DFT results

* (2×1) reconstruction of clean Si(001), gain peak (mostly the Si-H stretch of SiH bonded to Ge and two Si) in the infrared difference spectrum (after less before, reacting groups only, field normal to the surface, 20 cm-1 line width) of the step SiH2Cl2(g) → SiHCl2* + H* (at the two atoms of one dimer (bare Si and bare Ge)), slab model with a cell area of 2.4 nm²: r²SCAN+rVV10 (remark: the product may have lower forms) band position (harmonic approximation) 2165 cm-1
* α-cristobalite SiO2(101) with 4.9 single silanols per nm², band of the antisymmetric C-H stretch of CH3 bonded to C (2 modes per cell) at the reacting site after the step O-H* + Si(nPr)(OMe)3 → O-Si(nPr)(OMe)2* + MeOH, 1.6 nm² cell: PBEsol (remark: such values missed their lab check in r2SCAN+rVV10; the product may have lower forms) intensity-weighted centroid of the harmonic frequencies 3021 cm-1